GGA-PBEsol run on Hf6N8NbZr in Cm, neutral antisite zirconium on the hafnium sublattice (site 2 of 6), 48-atom simulation cell finished: electronic density of states near the Fermi level (within about 0.4 eV) = 0.317 states/eV per atom
HSE12s run on HfIr4TiZn2 in P4/mmm, neutral zinc vacancy (site 1 of 2), 32-atom simulation cell finished: electronic density of states near the Fermi level (within about 0.4 eV) = 0.197 states/eV per atom